Simulation summary

| Compound | Symmetry | Case | Method | Result |
|---|---|---|---|---|
| Y6Sn2SbSe3 | C2/m, #12 | 121Sb Mössbauer effect | r²SCAN+rVV10 | δIS (Sb, rel. to InSb) 1.63 mm/s; electric quadrupole interaction parameter eQV_zz for antimony -1.18 mm/s; electric field gradient Vzz at Sb 2.70 ×10²¹ V/m²; Sb quadrupolar asymmetry parameter ηQ 0.33 |
| KPaPd2Sb2 | P-3m1, #164 | 121Sb Mössbauer effect | r²SCAN+rVV10 | δIS (Sb, rel. to InSb) 1.42 mm/s; electric quadrupole interaction parameter eQV_zz for antimony 4.11 mm/s; electric field gradient Vzz at Sb -9.38 ×10²¹ V/m²; Sb quadrupolar asymmetry parameter ηQ 0.00 |
| GaSb4F13 | I-4, #82 | 121Sb Mössbauer effect | r²SCAN | δIS (Sb, rel. to InSb) -6.97 mm/s; electric quadrupole interaction parameter eQV_zz for antimony 16.05 mm/s; electric field gradient Vzz at Sb -36.6 ×10²¹ V/m²; Sb quadrupolar asymmetry parameter ηQ 0.11 |
| YZrSb | P4/nmm, #129 | 121Sb Mössbauer effect | r²SCAN+rVV10 | δIS (Sb, rel. to InSb) 2.18 mm/s; electric quadrupole interaction parameter eQV_zz for antimony 0.04 mm/s; electric field gradient Vzz at Sb -0.101 ×10²¹ V/m²; Sb quadrupolar asymmetry parameter ηQ 0.00 |
| Pu3Sb | Pm-3m | 121Sb Mössbauer spectrum | r²SCAN+rVV10 | δIS (Sb, rel. to InSb) 1.87 mm/s; electric quadrupole interaction parameter eQV_zz for antimony 0.00 mm/s |
| BaGa2Sb2O7 | R32, #155 | 121Sb Mössbauer effect | r²SCAN | δIS (Sb, rel. to InSb) -1.74 mm/s; electric quadrupole interaction parameter eQV_zz for antimony 14.95 mm/s; electric field gradient Vzz at Sb -34.1 ×10²¹ V/m²; Sb quadrupolar asymmetry parameter ηQ 0.00 |
| langasite-type Sr3Fe3SbSi2O14 | - | 121Sb Mössbauer effect | r²SCAN | δIS (Sb, rel. to InSb) 8.10 mm/s; electric quadrupole interaction parameter eQV_zz for antimony 1.26 mm/s; electric field gradient Vzz at Sb -2.88 ×10²¹ V/m²; Sb quadrupolar asymmetry parameter ηQ 0.07 |
| Dy6FeSb2 | P-62m | 121Sb Mössbauer spectrum | r²SCAN+rVV10 | δIS (Sb, rel. to InSb) 1.77 mm/s; electric quadrupole interaction parameter eQV_zz for antimony 0.95 mm/s; electric field gradient Vzz at Sb -2.18 ×10²¹ V/m²; Sb quadrupolar asymmetry parameter ηQ 0.00 |